compound; theory; interfacial energy [J/m^2]
V₃Ge–Ge(001) interface; r2SCAN; 1.04
Be–InGaAs₂(110) interface; r2SCAN; 1.55
Gd3Si5 on InP(110); r2SCAN; -0.0571
Ti–BAs(001) interface; r2SCAN; -1.09
TiAl–BeTe(110) interface; r2SCAN; 0.460
ScGe on Si(110); r2SCAN; 0.403
ErAs–InAs(001) interface; r2SCAN; 1.12
Re–Si(001) interface; r2SCAN; 0.995
C49-TiSi2 on Si(110); r2SCAN; 1.40
CoSi₂–ZnS(110) interface; r2SCAN; 1.61
Ni₃Si–Si(111) interface; r2SCAN; 0.600
Zr₅Si₃–In₂AsP(001) interface; r2SCAN; -0.197
TaC on ZnS(110); r2SCAN; 0.714
Au on CdTe(001); r2SCAN; 0.688
WC–ZnS(001) interface; r2SCAN; 2.47
Ti–In₂AsP(001) interface; r2SCAN; -1.23